First-principles data

One impact of a neutral 5 eV H atom on bare Ru(0001) surface (at normal incidence, aiming point 0.1 Å from the highest Ru atom, line of incidence 0.10 Å from surface Ru and 1.48 Å from Ru at a depth of 2.0 Å, substrate at 0 K, depths relative to the highest substrate atom, positive into the substrate) was studied in r²SCAN molecular dynamics (remark: one trajectory, not a mean; leaves out the loss to the electrons, which may be larger), where its potential energy change ΔV at 0.3 fs along the trajectory equals -0.38 eV, its potential energy change ΔV at 2.2 fs along the trajectory equals -1.66 eV, its potential energy change ΔV at 3.9 fs along the trajectory equals -2.52 eV, its potential energy change ΔV at 5.8 fs along the trajectory equals 4.93 eV, its potential energy change ΔV at 6.7 fs along the trajectory equals 1.43 eV and its potential energy change ΔV at 8.5 fs along the trajectory equals -2.46 eV.

One impact of a neutral 14.3 eV Xe atom on bare Pt(111) surface (incident angle 45° (0° = normal), undeflected path 1.63 Å from one Pt and 1.95 Å from a second, both in the top layer, sample at 0 K, depths referenced to the topmost host atom, negative outward) was studied in r²SCAN molecular dynamics (remark: one trajectory, not a mean), where its potential energy change ΔV at 89.2 fs along the trajectory equals 4.30 eV, its potential energy change ΔV at 96.3 fs along the trajectory equals 4.99 eV, its potential energy change ΔV at 128.4 fs along the trajectory equals 4.53 eV, its potential energy change ΔV at 171.5 fs along the trajectory equals 4.21 eV, its potential energy change ΔV at 213.3 fs along the trajectory equals 4.23 eV and its potential energy change ΔV at 255.2 fs along the trajectory equals 4.01 eV.

One impact of a neutral 25 eV Ar atom on clean Si(100)-p(2×2) (buckled dimers) + 10.2 Cl/nm² (incident along the normal, aimed at a point 0.1 Å from the middle of the widest gap between the top atoms, on a line that passes 0.29 Å from Cl 1.1 Å below the top and 0.60 Å from Si 3.0 Å below the top, slab at 0 K, depths below the host's highest atom, negative above it) was studied in r²SCAN molecular dynamics (remark: one trajectory, not a mean), where its potential energy change ΔV at 60.1 fs along the trajectory equals 7.36 eV, its potential energy change ΔV at 91.1 fs along the trajectory equals 12.66 eV, its potential energy change ΔV at 164.9 fs along the trajectory equals 15.36 eV, its potential energy change ΔV at 200.9 fs along the trajectory equals 15.43 eV, its potential energy change ΔV at 236.9 fs along the trajectory equals 13.40 eV and its potential energy change ΔV at 308.9 fs along the trajectory equals 13.11 eV.

Within r²SCAN molecular dynamics, one impact of a neutral 15 eV He atom on bare W(100) (incident along the normal, on a line that passes 0.42 Å from W at the top and 1.76 Å from W 1.5 Å below the top, slab at 0 K, depths below the host's highest atom, negative above it) (remark: one trajectory, not a mean) is found to have a potential energy change ΔV at 14.7 fs along the trajectory of 1.20 eV, a potential energy change ΔV at 17.3 fs along the trajectory of 0.57 eV, a potential energy change ΔV at 19.8 fs along the trajectory of 0.25 eV, a potential energy change ΔV at 22.3 fs along the trajectory of 0.14 eV, a potential energy change ΔV at 24.8 fs along the trajectory of 0.13 eV and a potential energy change ΔV at 27.3 fs along the trajectory of 0.15 eV.

Within r²SCAN molecular dynamics, the recoil ejection of GeH2 from the surface of Si$_{0.5}$Ge$_{0.5}$(100)(2×1) with one H at each end of every dimer, after taking up 2.4 × 10¹⁴ HCl/cm² (1.22 nm² cell, 0 K, one simulation of a 5.174 eV kick along the outward normal to the whole GeH$_{2}$ unit, which is anchored by 2 Ge-Ge bonds and whose Ge sits 3.11 Å below the top atom) is found to have a potential energy change ΔV at 248.9 fs along the trajectory of 3.53 eV, a potential energy change ΔV at 304.2 fs along the trajectory of 4.08 eV and a potential energy change ΔV at 359.31 fs along the trajectory of 3.92 eV.

One impact of a neutral 25 eV H atom on rearranged form of amorphous SiO2 with F (incident along the normal, aimed at a point 0.1 Å from the highest Si atom, on a line that passes 0.89 Å from F 0.8 Å above the top and 0.10 Å from Si 0.4 Å below the top, slab at 0 K, depths below the host's highest atom, negative above it) was studied in r²SCAN molecular dynamics (remark: one trajectory, not a mean; a learned potential made the glass), where its potential energy change ΔV at 0.1 fs along the trajectory equals -0.01 eV, its potential energy change ΔV at 1 fs along the trajectory equals 0.03 eV, its potential energy change ΔV at 2 fs along the trajectory equals 0.33 eV, its potential energy change ΔV at 2.9 fs along the trajectory equals 1.65 eV, its potential energy change ΔV at 3.8 fs along the trajectory equals 4.57 eV and its potential energy change ΔV at 4.9 fs along the trajectory equals 13.30 eV.

Within r²SCAN molecular dynamics, one impact of a neutral 50 eV Ar atom on fluorinated monoclinic HfO$_{2}$($\bar{1}$11) surface with 18.3 F atoms per nm² (incident along the normal, aimed at a point 0.1 Å from the middle of the widest gap between the top atoms, on a line that passes 1.73 Å from F 1.0 Å above the top and 1.85 Å from F 0.3 Å above the top, slab at 0 K, depths below the host's highest atom, negative above it) (remark: one trajectory, not a mean) is found to have a potential energy change ΔV at 111.7 fs along the trajectory of 20.53 eV and a potential energy change ΔV at 153.7 fs along the trajectory of 20.00 eV.

Within r²SCAN molecular dynamics, the recoil ejection of Al from the surface of bare Al(100) surface (kick 50° from the outward normal at a random open azimuth to the Al atom, which has 8 Al-Al bonds to the surface and is outermost, 1.27 nm² cell at 0 K, one trajectory after a recoil of 7.923 eV) is found to have a potential energy change ΔV at 81.27 fs along the trajectory of 3.06 eV, a potential energy change ΔV at 98.91 fs along the trajectory of 3.59 eV and a potential energy change ΔV at 121.01 fs along the trajectory of 3.90 eV.

One impact of a neutral 5 eV Cl atom on MoS$_{2}$ in the monolayer limit (normal incidence, impact parameters 1.44 and 1.89 Å to two top-layer S atoms, slab at 0 K, depth measured from the topmost host atom, positive inward) was studied in r²SCAN molecular dynamics (remark: one trajectory, not a mean), where its potential energy change ΔV at 1.3 fs along the trajectory equals -0.27 eV, its potential energy change ΔV at 13 fs along the trajectory equals -0.43 eV, its potential energy change ΔV at 24.5 fs along the trajectory equals -0.41 eV, its potential energy change ΔV at 36.6 fs along the trajectory equals 0.79 eV, its potential energy change ΔV at 51 fs along the trajectory equals 3.71 eV and its potential energy change ΔV at 65.5 fs along the trajectory equals 3.36 eV.

The recoil ejection of OH from the surface of hydroxylated α-Al2O3(0001), with 15.3 bridging OH per nm² (kick along the outward normal to the group OH as a whole, which has 2 O-Al bonds to the surface and whose O lies 0.86 Å below the highest atom, 1.37 nm² cell at 0 K, one trajectory after a recoil of 8.56 eV) was studied in r²SCAN molecular dynamics (remark: the fragment may still share charge with the slab where its flight was stopped), where its potential energy change ΔV at 49.03 fs along the trajectory equals 5.17 eV and its potential energy change ΔV at 57.86 fs along the trajectory equals 5.42 eV.

Within r²SCAN molecular dynamics, the recoil ejection of MgF from the surface of fluorinated MgO(111), with 13.1 bridging F per nm² (kick along the outward normal to the group MgF as a whole with ligands that it shared with its neighbours, which has 3 Mg-O, 2 Mg-F and 2 F-Mg bonds to the surface and whose Mg lies 0.96 Å below the highest atom, 0.91 nm² cell at 0 K, one trajectory after a recoil of 14.01 eV) is found to have a potential energy change ΔV at 6.94 fs along the trajectory of 1.46 eV, a potential energy change ΔV at 14.3 fs along the trajectory of 2.97 eV, a potential energy change ΔV at 21.82 fs along the trajectory of 3.71 eV, a potential energy change ΔV at 29.54 fs along the trajectory of 4.73 eV, a potential energy change ΔV at 37.98 fs along the trajectory of 5.68 eV and a potential energy change ΔV at 47.43 fs along the trajectory of 6.67 eV.

The recoil ejection of O from the surface of initially bare TiN(100), then modified (N replaced by 2 O: 8.4 per nm²) (kick along the outward normal to the O atom, which has 2 O-Ti bonds to the surface and is outermost, 0.71 nm² cell at 0 K, one trajectory after a recoil of 11.01 eV) was studied in r²SCAN molecular dynamics, where its potential energy change ΔV at 57.23 fs along the trajectory equals 9.29 eV.